Simulation summary

OH-terminated amorphous TiO₂ (4.1 OH nm⁻²), reaction O-[C4H12NSi]* + HfCl4 → O-HfCl3* + [C4H12NSi]Cl* at a full inhibitor layer of bis(dimethylamino)dimethylsilane (bound by SiMe2(NMe2)2 + H* → SiC4H12N* + C2H7N; 2.0 per nm²), 1.46 nm² cell, gas at 10 Pa by transition-state theory on r2SCAN+rVV10 (remark: not checked against measurements; one patch of a glass that a learned potential made; the product can fall back, so it assumes a further step that takes 1 s; with estimated vibrations) => log10 of the net rate per site in s⁻¹ at 150 °C, for this reaction in the absence of competing ones -5.6, log10 of the net rate per site in s⁻¹ at 250 °C, for this reaction in the absence of competing ones -5.9, log10 of the net rate per site in s⁻¹ at 350 °C, for this reaction in the absence of competing ones -7.2
Ru(0001) (clean surface), tetrakis(dimethylamido)hafnium adsorbed on a full inhibitor layer of trimethoxy(propyl)silane (bound by Si(nPr)(OMe)3 → SiC6H15O3* + ½ H2; 1.9 per nm²), 1.57 nm² cell, gas at 10 Pa by transition-state theory on r2SCAN+rVV10 (remark: not checked against measurements; with estimated vibrations) => log₁₀ of the equilibrium fractional surface coverage of the undissociated molecule at 250 °C, reactions excluded -8.5
Sn4As3 [R-3m], r2SCAN structure by r²SCAN (remark: without dispersion, so weakly bound layers or chains may lie too far apart) => ρ₀λ product along a (constant mean free path approximation) 16.3 ×10⁻¹⁶ Ω m², ρ₀λ product along c (constant mean free path approximation) 29.6 ×10⁻¹⁶ Ω m², ρ×λ figure of merit (constant mean free path, from the isotropic average of the conductivity tensor) 19.1 ×10⁻¹⁶ Ω m²
gaseous Nb(NtBu)Cl2⁻, anion of: (tert-butylimido)dichloroniobium by ωB97M-V//ωB97X-D3(BJ) (remark: a ground state's spin is unsure) => spin multiplicity of the ground state 3
O vacancy with added N near the amorphous SiO₂/amorphous InGaZnO₄ interface (model 2), 0.5 Å into the amorphous InGaZnO4 from interface 2 by HSE06 (remark: one site in one model; this method missed its lab check) => isotropic HFCC (14N) of the atom with the largest spin population, charge state +3 29.6 MHz
gas-phase reaction CH3NC(CH3)NCH2 → CH3NCCH2 + CH2NH by CCSD(T)//PBE0-D3(BJ) (remark: not checked against measurements) => ΔH_298K of reaction 128.5 kJ/mol
gaseous SI2, name: sulfur diiodide by PBE0-D3(BJ)//ωB97X-D3(BJ) => IP_ad 8.54 eV
gas-phase reaction [ZnMe(OtBu)]2 → 2 ZnMe(OtBu) by ωB97M(2)//PBE0-D3(BJ) (remark: not checked against measurements) => ΔH_298K of dissociation 160.9 kJ/mol
the gas-phase dissociation InCl2(Me-amd)⁻ → InCl(Me-amd)⁻ + Cl, Me-amd: N,N'-dimethylacetamidinato by ωB97M-V//ωB97X-D3(BJ) (remark: not checked against measurements) => dissociation energy (T = 0 K) 2.91 eV
β-Si₃N₄, oxygen–vacancy defect pair (O_{N}–Va_{N}), charge -1, spin 1/2, on the N site with 3 Si at a mean 1.73 Å and the N site with 3 Si at a mean 1.74 Å, about Cs symmetry, nucleus: N with 3 Si at 1.72 to 1.78 Å, 3.28 Å from the atom with the most spin, mean of 2 alike by DD-PBE0 on HSE06 geometries => ¹⁴N isotropic hyperfine coupling constant 7.16 MHz, ¹⁴N anisotropic hyperfine constant b (A∥ = a + 2b) 1.07 MHz, ¹⁴N NQCC -2.48 MHz, integrated spin magnetization in the atom's Voronoi volume 0.028 electrons
diamond cubic Si [Fd-3m], Sn on Si's site next to interstitial Cu, charge +1, atom: Sn with 4 Si at 2.53 to 2.59 Å and 1 Cu at 2.77 Å, part of the defect by HSE06 ΔSCF on r2SCAN geometries (remark: such values missed their lab check, which had only other elements; one k-point can split like atoms by about 0.3 eV) => ΔEB(Sn 3d) relative to Sn_Si (q = 0) 0.45 eV
dissociative electron ionisation of an isolated ZrCl(NH₂)₂ molecule into ZrCl(NH₂)⁺, neutral NH₂ and 2 outgoing electrons by B2GP-PLYP-D3(BJ)//ωB97X-D3(BJ) (remark: not checked against measurements) => minimum energy thermochemically required for the reaction at 0 K 11.13 eV
the aqueous conversion of [TeCl5]⁻ (distorted square pyramidal, singlet) to [TeCl5(H2O)]⁻ (octahedral, singlet), balanced by liquid water by r2SCAN-D4/SMD//B3LYP-D4 with no outer waters (remark: not checked against measurements) => standard Gibbs energy change (ΔG°, 25 °C) 1.8 kJ/mol
gas-phase ligand exchange Ru(C2H5)Cp(CO)2 + SiH3N(CH3)2 → Ru(N(CH3)2)Cp(CO)2 + SiH3CH2CH3 by ωB97X-D3(BJ) => transition-state entropy at 298 K and 1 bar (relative to the separated reactants, singlet path) -213.6 J/(mol K), zero-point contribution to the transition-state enthalpy (relative to the separated reactants, singlet path) 1.7 kJ/mol
single Fe atom on Se-deficient freestanding monolayer 1T-PtSe₂, with a closest pair of Se atoms removed from the top and bottom surfaces, at the transition state for passing through by r2SCAN+rVV10 (remark: the spin state depends on the k-mesh) => local magnetic moment on the Fe atom from Hirshfeld partitioning 3.40 Bohr magnetons, total magnetization 4 Bohr magnetons
5-atom tungsten nucleus on the clean α-Al₂O₃(0001) surface, lowest form found, unreacted with the surface by rev-vdW-DF2 (remark: the same calculation in r2SCAN+rVV10 missed its lab check) => Eb = [n E_adatom/slab − E_cluster/slab − (n − 1) E_slab]/n 3.28 eV, dissociation energy for loss of one atom as an isolated adatom 3.95 eV, E_f/atom, referenced to the bulk metal 2.92 eV, Eb/n relative to isolated gas-phase atoms (positive = bound) 5.81 eV, ΔE of fission into supported clusters of size 3 and 2 4.96 eV
the reaction Mo((CH3)3CN)* → Mo* + (CH3)3CN* on Si-terminated Mo3Si(110) by rev-vdW-DF2 (remark: this method puts whole depositions too far uphill) => ΔrE for separately adsorbed species 0.43 eV
alpha-quartz SiO₂ [P3₂21, No. 154], aluminum–hydrogen defect pair (Al_{Si}–Hᵢ), charge +1, spin 1/2, about C1 symmetry, nucleus: Si with 4 O at 1.60 to 1.61 Å, 3.66 Å from the atom with the most spin by r2SCAN on HSE06 geometries (remark: HSE06, which gave the structure, may spread the hole too far) => integrated spin magnetization in the atom's Voronoi volume -0.004 electrons
otherwise H-passivated Si(001)-2×1 surface, reaction SnH3* + H* → SnH2* + H2(g) (elimination from an adsorbed fragment; the group's H leaves with the other site's H) at neighbouring atoms of two dimers in one row (Ge-SnH3 and Ge-H), 2.36 nm² cell by r2SCAN+rVV10 => ZPE contribution to the activation energy -0.09 eV
gaseous SiOCl⁺, singlet, cation of: chlorooxosilicon by ωB97X-D3(BJ) => Si Hirshfeld charge 0.99 e, O Hirshfeld charge -0.25 e, Cl Hirshfeld charge 0.26 e
the reaction Co(PF3)4* → Co(PF3)3* + PF3* on Al/Co-terminated CoAl(110) by rev-vdW-DF2 => Co–P distance in the transition state, breaking bond 3.10 angstrom, magnitude of the imaginary frequency at the transition state in the rigid-slab approximation 122 1/cm, Bader charge on the adsorbate in the transition state (net) -1.25 e, ZPVE correction to the forward barrier height -0.02 eV
added Ag atom in a-Ru₈₀P₂₀, relaxed from the largest voids, mean over sites by r²SCAN (remark: a learned potential made the glass) => net Bader charge on Ag at the saddle point of the lowest-barrier jump 0.00 e, Ag Bader volume in the transition state for the lowest-barrier migration hop 15.0 Å^3, magnetic moment of Ag at the saddle point of the jump with the lowest migration barrier 0.0 Bohr magnetons, nearest-neighbor distance of Ag at the saddle point of the lowest-barrier hop 2.46 angstrom
gaseous SF2, name: sulfur difluoride by r2SCAN-D4//ωB97X-D3(BJ) => IP_ad 9.77 eV
Co₈₀Si₂₀ in amorphous form, melt-quenched, begun with parallel moments by LDA on PBEsol geometries (remark: a learned potential made the glass) => density of states at the Fermi level 1.1 states/(eV atom)
Si₂H₆* → SiH₃SiH₂* + H* on Si-precovered Ni/Si-terminated NiSi(111) (2.6 Si/nm²), 1.16 nm² cell by optB88-vdW//rev-vdW-DF2 (remark: the same calculation in rev-vdW-DF2 missed its lab check on clean surfaces' barriers; it binds differently on the clean surface; the clean surface's value is doubtful) => ΔΔE_TS (covered − clean, each vs. gas phase) 0.21 eV
OH-terminated amorphous Ta₂O₅ (4.7 OH nm⁻²), MoCl5 adsorbed on a full inhibitor layer of acetic acid (bound by AcOH + OH* → C2H3O2* + H2O; 3.9 per nm²), 1.27 nm² cell by HSE06-D3(BJ)//r2SCAN+rVV10 (remark: not checked against measurements; one patch of a glass that a learned potential made; the slab has a lower form) => energy of molecular adsorption, with negative values meaning bound -1.54 eV
cubic OsAl [Pm-3m, No. 221], Cl bound to the Os vacancy, Cl next to 8 Al and 5 Os by PBEsol on rescaled r2SCAN geometries (remark: not checked against measurements) => interstitial Cl–vacancy binding energy without zero-point correction (positive = attractive) 4.41 eV, zero-point-corrected vacancy binding energy E_bind of interstitial Cl (ZPE from r2SCAN, positive when binding is favorable) 4.45 eV
OH⁻ formation from CF₃SO₃H by gas-phase DEA with loss of neutral CF₃SO₂, parent molecule: trifluoromethanesulfonic acid by r2SCAN-D4//ωB97X-D3(BJ) (remark: not checked against measurements) => minimum energy thermochemically required for the reaction at 0 K 1.89 eV
Al/Ta co-substituted HfO₂ (monoclinic, P21/c) with cation fractions of 3.12% and 3.12%, respectively, stress-free, one quasi-random Hf30AlTaO64 cell by r2SCAN+rVV10 => effective coordination number (ECN) of O 3.4, mean bond length around O 2.116 angstrom
OH-terminated amorphous HfO₂ (6.7 OH nm⁻²), (cyclopentadienyl)tris(dimethylamido)hafnium adsorbed on a full inhibitor layer of trimethoxy(propyl)silane (bound by Si(nPr)(OMe)3 + H* → SiC5H13O2* + CH4O; 2.5 per nm²), 1.19 nm² cell by transition-state theory on HSE06-D3(BJ)//r2SCAN+rVV10 (remark: not checked against measurements; one patch of a glass that a learned potential made; with estimated vibrations) => log10 of the rate constant for non-dissociative desorption in s⁻¹ at 150 °C 11.7
cubic diamond (C), substitutional lanthanum atom, charge +1, no free-carrier scattering, 1e20 defects/cm³, 300 K, relaxation-time approximation by PBEsol (partly with r2SCAN force constants) + T-matrix and Boltzmann transport (remark: the same calculation in r2SCAN missed its lab check on dopants that give free carriers; from a small supercell, whose images affect the defect strongly) => ν at 50% cumulative κL 12 THz, phonon mean free path Λ corresponding to a normalized cumulative thermal conductivity of 50% 110 nm
vacancy-compensated Ba-doped Pca2₁ ZrO₂, Ba on 3.12% of cation sites and vacancies on 1.56% of O sites, (111) film at 0% biaxial strain, one quasi-random Zr31BaO63 cell by r²SCAN (remark: not checked against measurements) => calculated E_gap (counting any defect levels) 4.22 eV